Q: What does r²SCAN give for an In atom (bonded to 6 O; 2.87 Å from the defect) at interstitial H (charge -1; as a hydroxyl; nearest metals Zn at 2.5 Å, Ga at 2.8 Å, In at 2.9 Å, Zn at 3.0 Å and Ga at 3.1 Å) in a-InGaZnO4 cooled at a rate of 270 × 10¹² K/s (remark: such values missed their lab check, which had only other elements; a learned potential made the glass; metals trap two of the electrons, and in HSE06 such forms are almost never as stable as charge +1; includes a lasting rearrangement of the glass)?
A: The QCC C_Q for In-115 is 246 MHz and the quadrupole asymmetry parameter η is 0.58.